DFT results

Nb1 P1 (I4_1md, tetragonal); DFT (r2SCAN); average volume per atom: 15.9 A^3/atom